Computed values

Within DFT-PBEsol, the (110) surface of HfTa2Mn3 (P4/mmm) (8.6 Å thick film) is found to have a γ_surf of 2.90 J/m2.
The (010) surface of Sc3Cu (Immm) (7.1 Å thick film) was studied in HISS (remark: doubtful: it includes the strain energy of another functional's geometry), where its γ_surf equals 1.21 J/m2.
Within r2SCAN+SOC, the (311) surface of fluorite-type gold dialuminide (12.7 Å thick film) is found to have a γ_surf of 1.70 J/m2.
Within DFT-HSE06, the (110) surface of Au2GaSb (I-42d) (6.4 Å film) (remark: doubtful: it includes the strain energy of another functional's geometry) is found to have a γ_surf of 0.34 J/m2.
Within r2SCAN+rVV10, the (100) surface of MgNi2Si2 (I4/mmm) (7.6 Å thick film) is found to have a γ_surf of 1.66 J/m2.
The (100) surface of Au2Zn3 (Fdd2) (4.6 Å thick film) was studied in DFT-PBEsol, where its γ_surf equals 0.84 J/m2.
The (110) surface of RuRhAlSi (F-43m) (4.2 Å thick film) was studied in DFT-PBEsol, where its γ_surf equals 2.10 J/m2.
Within optB88-vdW, the (101) surface of Ta5W4Al (P4/mmm) (9.6 Å thick film) (remark: doubtful: it includes the strain energy of another functional's geometry) is found to have a γ_surf of 3.31 J/m2.